compound, symmetry, system, method, remark, result
Y3RhGa3Si2, P-62m, -, DFT-PBEsol, -, electronic density of states near the Fermi level (within about 0.2 eV) 0.245 states/eV per atom; shear modulus (VRH average) 70.21 GPa; polycrystalline Young's modulus (Hill) 172.7 GPa; c11 175.8 GPa; c12 61.98 GPa; c13 72.14 GPa
FePd2Zn, -, "film, in (110) orientation,, about 8 Å thick, with In for the outermost Zn", DFT-r2SCAN, doubtful, electronic density of states near the Fermi level (within about 0.2 eV) 0.512 states/eV per atom; spin polarization near the Fermi level -48.00 %
(11-20)-oriented ClHYZr surface, R3m, 3.5 Å film, optB88-vdW, -, electronic density of states near the Fermi level (within about 0.2 eV) 1.032 states/eV per atom
InBi, -, "(010) film, about 8 Å thick (on the ordered crystal's own axes)", DFT-HSE06, doubtful, electronic density of states near the Fermi level (within about 0.2 eV) 0.486 states/eV per atom
PdNi2Sn4, R-3m, "(10-11) surface, 10.6 Å film", DFT-PBEsol, -, electronic density of states near the Fermi level (within about 0.2 eV) 0.501 states/eV per atom
(100)-oriented AuInSr surface, Pnma, 15.3 Å film, DFT-HSE06, -, electronic density of states near the Fermi level (within about 0.2 eV) 0.484 states/eV per atom
(010)-oriented S5Sc6Se surface, C2/m, 11.0 Å film, DFT-PBEsol, -, electronic density of states near the Fermi level (within about 0.2 eV) 0.421 states/eV per atom
(10-11)-oriented Ag4Se5Sn2 surface, R-3m, 7.2 Å film, BLYP, -, electronic density of states near the Fermi level (within about 0.2 eV) 0.565 states/eV per atom
HfNi8, I4/mmm, "(100) surface, 7.6 Å film", MS1, -, electronic density of states near the Fermi level (within about 0.2 eV) 0.686 states/eV per atom; spin polarization near the Fermi level -59.43 %; largest local spin magnetic moment μ_spin 0.994 Bohr magnetons
iridium monoboride (IrB), Cmcm, "(100) face, 4.0 Å film", DFT (LDA), -, electronic density of states near the Fermi level (within about 0.2 eV) 0.603 states/eV per atom
PdTl2, I4/mcm, -, DFT-r2SCAN, -, electronic density of states near the Fermi level (within about 0.2 eV) 0.401 states/eV per atom
diindium selenide (In2Se), P-3m1, -, rMS-RPBEl, -, electronic density of states near the Fermi level (within about 0.2 eV) 0.297 states/eV per atom; mean carrier speed at the Fermi energy 8.462 10⁵ m/s
(100)-oriented AlSi2Zr2 surface, Immm, 7.7 Å film, DFT-r2SCAN, -, electronic density of states near the Fermi level (within about 0.2 eV) 0.496 states/eV per atom
BaGaIn2, Amm2, -, HSEsol, doubtful, electronic density of states near the Fermi level (within about 0.2 eV) 0.346 states/eV per atom
(101)-oriented OSc3Sn surface, P4/mbm, 12.7 Å film, r²SCAN+rVV10, -, electronic density of states near the Fermi level (within about 0.2 eV) 0.855 states/eV per atom
(001)-oriented GaRh6Sc5 surface, Immm, 6.7 Å film, DFT-r2SCAN, -, electronic density of states near the Fermi level (within about 0.2 eV) 0.539 states/eV per atom
(110)-oriented MgTaTi surface, P4/nmm, 6.9 Å film, DFT-HSE06, -, electronic density of states near the Fermi level (within about 0.2 eV) 0.712 states/eV per atom
(11-20)-oriented IrSb surface, P63/mmc, 8.0 Å film, DFT-HSE06, doubtful, electronic density of states near the Fermi level (within about 0.2 eV) 0.410 states/eV per atom
Hf2MoPd, Fm-3m, "(110) surface, 11.5 Å film", mTASK, -, electronic density of states near the Fermi level (within about 0.2 eV) 0.627 states/eV per atom
(110)-oriented HfIrMoZr surface, F-43m, 6.9 Å film, DFT (LDA), -, electronic density of states near the Fermi level (within about 0.2 eV) 1.188 states/eV per atom
(11-20)-oriented Hf6InN surface, R-3, 8.4 Å film, r²SCAN+SOC, -, electronic density of states near the Fermi level (within about 0.2 eV) 0.847 states/eV per atom
PtSrZn, -, "film, in (10-10) orientation,, about 12 Å thick (on the ordered crystal's own axes), with Ca for the outermost Sr", DFT-HSE06, doubtful, electronic density of states near the Fermi level (within about 0.2 eV) 0.293 states/eV per atom
Sc3Au2Cu, P4/mmm, "(110) surface, 7.0 Å film", DFT-PBEsol, -, electronic density of states near the Fermi level (within about 0.2 eV) 0.936 states/eV per atom
Ag5Al4, I4/mmm, "(110) surface, 12.3 Å film", vdW-DF-cx, doubtful, electronic density of states near the Fermi level (within about 0.2 eV) 0.307 states/eV per atom
S5Se5Sn4Ta, Cm, "two-dimensional crystal, 2 layers", r²SCAN+rVV10, -, electronic density of states near the Fermi level (within about 0.2 eV) 0.111 states/eV per atom
(311)-oriented L12 InNi3 surface, -, 4.4 Å film, DFT-HSE06, -, electronic density of states near the Fermi level (within about 0.2 eV) 0.344 states/eV per atom; spin polarization near the Fermi level -4.04 %; largest local spin magnetic moment μ_spin 0.974 Bohr magnetons
Ir4RhAl5, P4/mmm, "(110) surface, 8.5 Å film", rMS-RPBEl, -, electronic density of states near the Fermi level (within about 0.2 eV) 0.404 states/eV per atom
Ti4InGeC2, P-6m2, -, r²SCAN+SOC, -, electronic density of states near the Fermi level (within about 0.2 eV) 0.388 states/eV per atom
(11-20)-oriented Co2IrPt surface, R-3m, 5.3 Å film, DFT-HSE06, -, electronic density of states near the Fermi level (within about 0.2 eV) 0.168 states/eV per atom; spin polarization near the Fermi level -19.05 %; largest local spin magnetic moment μ_spin 2.373 Bohr magnetons
(11-20)-oriented NSSc2 surface, P63/mmc, 5.0 Å film, optPBE-vdW, -, electronic density of states near the Fermi level (within about 0.2 eV) 0.907 states/eV per atom
(100)-oriented Co2CsS2 surface, I4/mmm, 3.7 Å film, DFT-PBEsol, -, electronic density of states near the Fermi level (within about 0.2 eV) 0.917 states/eV per atom; spin polarization near the Fermi level -53.88 %; largest local spin magnetic moment μ_spin 0.436 Bohr magnetons
(110)-oriented HLiPd surface, P4/mmm, 15.6 Å film, DFT-r2SCAN, -, electronic density of states near the Fermi level (within about 0.2 eV) 0.141 states/eV per atom